DFT results

Within PBEsol, W4Ta3Mo9 (Pm-3m) is found to have an average volume per atom of 16 Å3/atom.
Within PBEsol, Rb2Cu2HfTe4 (C222) is found to have a ΔEf of -0.7 eV atom⁻¹.
Within r²SCAN, Cu2CoIrS4 (Pm) is found to have a ΔEf of -0.4 eV atom⁻¹.
Within r²SCAN-L, Ti4Mo3 (C2/m) is found to have an electronic density of states near the Fermi level (within about 0.4 eV) of 1.482 states/eV per atom.
Sc8Sn2SeS5 (Immm) was studied in HISS, where its electronic density of states near the Fermi level (within about 0.4 eV) equals 0.322 states/eV per atom and its excess enthalpy over a mechanical mixture of Cmmm Sc4SnSe3 and Cmmm Sc4SnS3 equals 16.84 meV per atom.
the Co4Pd(10-11) surface (R-3m) (film thickness 8.8 Å) was studied in r²SCAN, where its net spin moment equals 1.6 μB per atom.
Within EAM (force field), WPt2Cu (P4/mmm) (remark: without LO-TO splitting) is found to have an ω_max(Γ) of 200 cm^-1.
The (11-20) surface of Ta2TiSiC4 (P3m1) (8.2 Å film) was studied in HISS, where its calculated VBM–CBM gap equals 0.0 eV.